First-principles data

We ran r2SCAN+rVV10 on AgGe2AsSe6 [C2/c] (remark: without LO-TO splitting) and found that its ω_max(Γ) is 285 1/cm.
When BaSrZn2O2Se2 [P3m1] is calculated with r²SCAN (remark: without LO-TO splitting), the ω_max(Γ) is 598 1/cm.
We ran r²SCAN on Zn2In2O5 [R3m] (remark: without LO-TO splitting) and found that its ω_max(Γ) is 693 1/cm.
We ran r²SCAN on YAgSeS [P21] (remark: without LO-TO splitting) and found that its ω_max(Γ) is 285 1/cm.
When AgHgAsS3 [Cc] is calculated with r²SCAN (remark: without LO-TO splitting), the ω_max(Γ) is 368 1/cm.
We ran r²SCAN on Ba3(BO3)2 [R-3c] (remark: without LO-TO splitting) and found that its ω_max(Γ) is 1208 1/cm.
When Li2CuSb [F-43m] is calculated with r²SCAN (remark: without LO-TO splitting), the ω_max(Γ) is 360 1/cm.
We ran r²SCAN on Ca2SiO4 [P21/m] (remark: has imaginary modes; without LO-TO splitting) and found that its ω_max(Γ) is 943 1/cm.